IrO2(100)/Ta2Te3(20-1) stack, coincidence cell 2 / r2SCAN+rVV10 / work of separation 0.466 J/m² / shortest distance across 2.20 Å / contact potential 1.31 eV
R-3m Bi(01-12) on Pm-3m BaZrO3(100) / r2SCAN+rVV10 (remark: this method failed a lab check: work of separation) / work of separation 0.511 J/m²
K2O(111)/Sr2TiO4(001) stack / r2SCAN+rVV10 / work of separation 0.533 J/m² / shortest distance across 2.53 Å / interface dipole -0.778 eV
TaB2(10-11)/InF3(10-14) stack, coincidence cell 2 / r2SCAN+rVV10 (remark: this method failed a lab check: work of separation) / work of separation 1.50 J/m²